| Compound | Symmetry | Case | Method | Remark | Result |
|---|---|---|---|---|---|
| TiWNb2Co8 intermetallic | No. 156 | - | DFT-PBEsol | - | ΔH_f -0.18 eV/atom |
| AlGa3N2Sb2 | No. 35 | - | MACE-MPA-0 (machine-learned potential) | doubtful: it relaxed to a cell whose proportions differ from the given one's by over 8% | ΔH_f -0.14 eV/atom |
| lithium bismuth titanium oxide LiBiTi2O6 | No. 146 | under biaxial strain of +1.5% in the (0001) plane | DFT-PBEsol | - | unit-cell parameter a 5.444 angstrom; lattice parameter c 13.49 angstrom; theoretical density 5.864 g/cm³; mean NN distance 1.942 angstrom; minimum distance from O to its nearest neighbors 1.860 angstrom; longest O bond length in the first coordination shell 2.437 angstrom |
| calcium lead telluride CaPbTe2 | No. 123 | under biaxial strain of +0.8% in the (001) plane | DFT-PBE | doubtful | mean electronic dielectric constant ε_∞ 15.26 |
| FeB-type TiSi | - | - | MS2 | - | mean density of states in a window of roughly ±0.2 eV centred on E_F 0.279 states/eV per atom |
| strontium tungsten molybdenum oxide Sr2WMoO6 | No. 225 | - | LDA+U | - | mean density of states in a window of roughly ±0.2 eV centred on E_F 0.166 states/eV per atom; largest atomic spin magnetic moment 2.236 μB |
| ReMo3S4Se4 | No. 156 | +2% equibiaxial strain in (0001), other strain components zero | PBE+D3(BJ) | - | mean NN distance 2.451 angstrom; minimum distance from S to its nearest neighbors 2.376 angstrom; longest S bond length in the first coordination shell 2.421 angstrom |
| InGaAlAs3 | P3m1 | - | DFT-PBEsol | - | cell volume per atom 24.5 Å^3/atom |
| ZnHfF6 | Fm-3m | -2.4% biaxial strain in the (110) plane | DFT-PBEsol | - | cell volume per atom 15.8 Å^3/atom |
| magnesium zinc fluoride MgZnF4 | No. 65 | -1.6% strain applied along the [010] axis | PET-MAD-S 1.6 (machine-learned potential) | - | cell volume per atom 11.1 Å^3/atom |
| hafnium titanium vanadium nitride HfTiVN3 | No. 156 | - | DFT-PBEsol | - | mean density of states in a window of roughly ±0.4 eV centred on E_F 0.512 states/eV per atom |
| potassium tantalum niobium oxide K2TaNbO6 | No. 123 | under biaxial strain of +1% in the (001) plane | DFT-PBEsol | - | perpendicular strain ε_⊥ along the (001) normal -0.343 % |
| lead fluoride PbF2 | No. 92 | - | DFT-r2SCAN | - | electron band mass 0.69 m_0 |
| V2Re3CoGa2 intermetallic | No. 160 | - | revTPSS | - | mean density of states in a window of roughly ±0.2 eV centred on E_F 0.608 states/eV per atom |
| BiPd | Cmc21 | +1.6% biaxial strain in the (100) plane | DFT-PBEsol | - | longest Bi bond length in the first coordination shell 3.408 angstrom; perpendicular strain ε_⊥ along the (100) normal -2.274 % |
| yttrium scandium nitride YScN2 | No. 141 | - | DFT-HSE06 | - | calculated lowest direct bandgap 0.975 eV |
| MgHgSe2 | R3m | -1.6% biaxial strain in the (0001) plane | HSE06@PBE | - | calculated lowest direct bandgap 1.000 eV |
| Pb4Te3Se | - | 2D sheet | DFT (LDA) | doubtful | electron affinity (EA) 3.88 eV |
| scandium indium selenide ScInSe3 | No. 156 | - | DFT-PBEsol | - | calculated lowest direct bandgap 1.200 eV |
| potassium copper bismuth bromide K2CuBiBr6 | No. 225 | - | DFT-PBEsol | - | cell volume per atom 32.7 Å^3/atom |
| Sn3SiO8 | No. 65 | +2% strain applied along the [001] axis | SevenNet-0 (machine-learned potential) | - | elastic strain energy 4.110 meV atom⁻¹; uniaxial stress (tension positive) 5.739 GPa |
| In6Se5S | - | sheet | HSE06@PBE | doubtful | electron affinity (EA) 4.08 eV |
| RuIrCo2 intermetallic | No. 12 | +1.6% strain applied along the [010] axis | DFT-r2SCAN | - | mean density of states in a window of roughly ±0.2 eV centred on E_F 1.084 states/eV per atom; Fermi velocity averaged over the Fermi surface 3.840 10⁵ m/s; spin polarization around the Fermi energy -22.60 %; largest atomic spin magnetic moment 2.056 μB |
| Mn2SSe | No. 156 | under biaxial strain of +1.6% in the (10-10) plane | DFT-PBE | not the ground state | Fermi velocity averaged over the Fermi surface 1.605 10⁵ m/s; largest atomic spin magnetic moment 4.179 μB; elastic strain energy 2.339 meV atom⁻¹; mean in-plane stress σ_∥ (positive = tensile) 1.000 GPa |